First-principles data

Calculations on polar orthorhombic (Pca21) Hf0.5Zr0.5O2 with Y on 6.25% of the cation sites and compensating vacancies on 1.56% of the O sites ((001) film, -1% biaxial strain, one Hf15Zr15Y2O63 SQS, lowest-barrier unconstrained switching path found, 32 f.u.) with DFT-LDA (remark: not checked against measurements) yield a ΔEsw (switching barrier) of 33.2 meV per formula unit.
With HSE06 on r2SCAN+rVV10 geometries, we obtain for polar orthorhombic (Pca21) HfO2 with Sr on 3.12% of the cation sites and compensating vacancies on 1.56% of the O sites (film orientation (001), biaxial strain 0%, one Hf31SrO63 SQS, switching path: uniform, via tetragonal) (remark: not checked against measurements; the tetragonal structure is distorted) a ΔEsw (switching barrier) of 70.7 meV per formula unit.
Calculations on wurtzite-structure AlN containing 8.33 at.% zinc and 8.33 at.% titanium relative to total cations (unstressed, one Al40Zn4Ti4N48 SQS, +P to −P along the lowest unconstrained path located, 48 f.u. switched) with r²SCAN (remark: not checked against measurements) yield a ΔEsw (switching barrier) of 77.5 meV per formula unit.
With DFT-LDA, we obtain for ZnO (wurtzite), Mg content 33.3% of cation sites ((0001)-oriented film at -2% epitaxial strain, biaxial, one Zn32Mg16O48 special quasirandom structure, uniform switching through the hexagonal layered (h-BN-type) phase) (remark: not checked against measurements) a ΔEsw (switching barrier) of 328.1 meV per formula unit and an energy of the switched state relative to the initial state, with the dopant sites unchanged of -0.1 meV per formula unit.
Calculations on HfO2 (polar orthorhombic, No. 29) doped with Lu and Nb on 3.12% and 3.12% of the cation sites respectively (no applied stress, Hf30LuNbO64 quasirandom supercell (one configuration), homogeneous reversal via polar-spacer layer interchange) with HSE06 on r2SCAN+rVV10 geometries (remark: not checked against measurements; may be too low, as this method's own top may lie elsewhere; another path to the same state is lower) yield a ΔEsw (switching barrier) of 42.4 meV per formula unit.
With r2SCAN+rVV10, we obtain for polar orthorhombic (Pca21) ZrO2 with Gd on 6.25% of the cation sites, Sc on 6.25% of the cation sites and compensating vacancies on 3.12% of the O sites (stress-free, one quasi-random Zr28Gd2Sc2O62 cell, uniform polarization reversal with oxygen crossing the cation planes, through Pbcm) (remark: not checked against measurements; a more distorted form of the stress-free polar phase is lower) a ΔEsw (switching barrier) of 137.0 meV per formula unit, an energy of the switched state relative to the initial state, with the dopant sites unchanged of -2.3 meV per formula unit and a spontaneous polarization Ps (half the switched charge along c) of 70.0 μC cm⁻².
With r2SCAN+rVV10, we obtain for polar orthorhombic (Pca21) HfO2 with Al on 12.5% of the cation sites and compensating vacancies on 3.12% of the O sites, with the dopants filling adjacent cation planes in turn, normal to the polar phase's c axis (stress-free, Hf28Al4O62 cell, uniform polarization reversal with the polar and spacer layers swapping roles) (remark: not checked against measurements) a ΔEsw (switching barrier) of 48.3 meV per formula unit, an energy of the switched state relative to the initial state, with the dopant sites unchanged of 35.0 meV per formula unit and a spontaneous polarization Ps (half the switched charge along c) of 36.3 μC cm⁻².
Calculations on HfO2 (Pca2₁) ((101) film, εxx = εyy = +1%, lowest unconstrained switching pathway found, 32 f.u. switched) with DFT-LDA (remark: not checked against measurements) yield a ΔEsw (switching barrier) of 64.2 meV per formula unit.
With GGA-PBEsol, we obtain for polar orthorhombic Hf0.5Zr0.5O2 whose cation sites are 6.25% Y and 3.12% Ce, with 1.56% of the O sites vacant to compensate (no applied stress, Zr15Hf14Y2CeO63 quasirandom supercell (one configuration), homogeneous reversal via polar-spacer layer interchange) (remark: not checked against measurements) a ΔEsw (switching barrier) of 42.3 meV per formula unit, an energy of the switched state relative to the initial state, with the dopant sites unchanged of 20.2 meV per formula unit and a spontaneous polarization Ps (half the switched charge along c) of 46.6 μC cm⁻².
Calculations on polar orthorhombic (Pca21) ZrO2 with Gd on 6.25% of the cation sites and compensating vacancies on 1.56% of the O sites (Zr30Gd2O63 SQS (one configuration), (111) film strained biaxially by 0%, collective polarization reversal, anions crossing the cation planes, Pbcm-mediated) with r2SCAN+rVV10 (remark: not checked against measurements) yield a ΔEsw (switching barrier) of 147.1 meV per formula unit, an energy of the switched state relative to the initial state, with the dopant sites unchanged of 16.5 meV per formula unit, a spontaneous polarization Ps (half the switched charge along c) of 67.5 μC cm⁻² and an out-of-plane spontaneous polarisation of 39.2 μC cm⁻².
Calculations on Ga0.75Sc0.25N (wurtzite), In content 16.7% of cation sites (unstressed, one Ga28Sc12In8N48 SQS, +P to −P along the lowest unconstrained path located, 48 f.u. switched) with HSE06 on r2SCAN+rVV10 geometries (remark: not checked against measurements) yield a ΔEsw (switching barrier) of 84.7 meV per formula unit.
Calculations on wurtzite GaN alloyed with Sc at 50% of cation sites, with Sc filling contiguous (0001) planes in turn (lowest unconstrained ferroelectric switching pathway identified for 48 f.u., Ga24Sc24N48 supercell, zero external stress) with GGA-PBEsol (remark: not checked against measurements) yield a ΔEsw (switching barrier) of 69.6 meV per formula unit.
Calculations on polar orthorhombic (Pca21) Hf0.5Zr0.5O2 with Ga on 6.25% of the cation sites and compensating vacancies on 1.56% of the O sites (Hf15Zr15Ga2O63 SQS (one configuration), (001) film strained biaxially by +1%, collective polarization reversal, anions crossing the cation planes, Pbcm-mediated) with DFT-LDA (remark: not checked against measurements) yield a ΔEsw (switching barrier) of 142.4 meV per formula unit, an energy of the switched state relative to the initial state, with the dopant sites unchanged of 6.3 meV per formula unit and a spontaneous polarization Ps (half the switched charge along c) of 70.7 μC cm⁻².
With DFT-LDA, we obtain for polar orthorhombic (Pca21) ZrO2 with Sc on 6.25% of the cation sites and compensating vacancies on 1.56% of the O sites ((111) film, -3% biaxial strain, one Zr30Sc2O63 SQS, lowest-barrier unconstrained switching path found, 32 f.u.) (remark: not checked against measurements; the path passes a structure below both polar states) a ΔEsw (switching barrier) of 3.3 meV per formula unit.
With r2SCAN+rVV10, we obtain for polar orthorhombic ZrO2 (space group Pca2_1) with 12.5% of the cations replaced by Nb and 6.25% of the anions replaced by N (unstressed, one Zr28Nb4O60N4 SQS, +P to −P along the lowest unconstrained path located, 32 f.u. switched) (remark: not checked against measurements) a ΔEsw (switching barrier) of 36.2 meV per formula unit.
With GGA-PBEsol, we obtain for polar orthorhombic (Pca21) HfO2 with Sn on 6.25% of the cation sites (stress-free, one quasi-random Hf30Sn2O64 cell, uniform polarization reversal through the tetragonal structure) (remark: not checked against measurements) a ΔEsw (switching barrier) of 78.0 meV per formula unit, an energy of the switched state relative to the initial state, with the dopant sites unchanged of 0.6 meV per formula unit and a spontaneous polarization Ps (half the switched charge along c) of 52.9 μC cm⁻².
Calculations on polar orthorhombic (Pca21) Hf0.5Zr0.5O2 with La on 6.25% of the cation sites and compensating vacancies on 1.56% of the O sites ((111) film, +3% biaxial strain, one Hf15Zr15La2O63 SQS, lowest-barrier unconstrained switching path found, 32 f.u.) with DFT-LDA (remark: not checked against measurements) yield a ΔEsw (switching barrier) of 25.6 meV per formula unit.
Calculations on germanium-doped ZrO2 in the polar Pca2_1 phase, Ge on 9.38% of cation sites (no applied stress, Zr29Ge3O64 quasirandom supercell (one configuration), homogeneous reversal via polar-spacer layer interchange) with GGA-PBEsol (remark: not checked against measurements; the polar phase is strongly distorted) yield a ΔEsw (switching barrier) of 7.1 meV per formula unit, an energy of the switched state relative to the initial state, with the dopant sites unchanged of -0.9 meV per formula unit and a spontaneous polarization Ps (half the switched charge along c) of 39.2 μC cm⁻².
With r²SCAN, we obtain for Al0.67Sc0.33N (wurtzite), Ga content 8.33% of cation sites ((0001)-oriented film at +3% epitaxial strain, biaxial, one Al28Sc16Ga4N48 special quasirandom structure, uniform switching through the hexagonal layered (h-BN-type) phase) (remark: not checked against measurements) a ΔEsw (switching barrier) of 93.4 meV per formula unit and an energy of the switched state relative to the initial state, with the dopant sites unchanged of 2.8 meV per formula unit.
Calculations on polar orthorhombic HfO2 whose cation sites are 6.25% Y and 3.12% Si, with 1.56% of the O sites vacant to compensate (zero external stress, single Hf29Y2SiO63 SQS cell, concerted ferroelectric switching via tetragonal geometry) with HSE06 on r2SCAN+rVV10 geometries (remark: not checked against measurements) yield a ΔEsw (switching barrier) of 56.2 meV per formula unit.
Calculations on wurtzite-structure GaN containing 16.7 at.% magnesium and 16.7 at.% hafnium relative to total cations (stress-free, one Ga32Mg8Hf8N48 SQS, homogeneous ferroelectric reversal along the path through the layered-hexagonal nonpolar reference) with r²SCAN (remark: not checked against measurements) yield a ΔEsw (switching barrier) of 240.9 meV per formula unit, an energy of the switched state relative to the initial state, with the dopant sites unchanged of -1.0 meV per formula unit and a spontaneous polarization Ps (half the switched charge along c) of 120.5 μC cm⁻².
With HSE06 on r2SCAN+rVV10 geometries, we obtain for polar orthorhombic (Pca21) Hf0.5Zr0.5O2 with Ca on 3.12% of the cation sites and compensating vacancies on 1.56% of the O sites ((001) film at 0% biaxial strain, one quasi-random Zr16Hf15CaO63 cell, uniform polarization reversal with the polar and spacer layers swapping roles) (remark: not checked against measurements) a ΔEsw (switching barrier) of 52.5 meV per formula unit.
Calculations on AlN (wurtzite), Sc content 20.8% of cation sites (unstressed, one Al38Sc10N48 SQS, +P to −P along the lowest unconstrained path located, 48 f.u. switched) with r2SCAN+rVV10 (remark: not checked against measurements) yield a ΔEsw (switching barrier) of 79.3 meV per formula unit.
With r2SCAN+rVV10, we obtain for Pca2₁ HfO2 with an uncompensated oxygen-vacancy concentration of 1.56% of the O sublattice (σ = 0, Hf32O63 cell, uniform +P → tetragonal → −P switching) (remark: not checked against measurements) a ΔEsw (switching barrier) of 83.1 meV per formula unit, an energy of the switched state relative to the initial state, with the dopant sites unchanged of 0.0 meV per formula unit and a spontaneous polarization Ps (half the switched charge along c) of 54.7 μC cm⁻².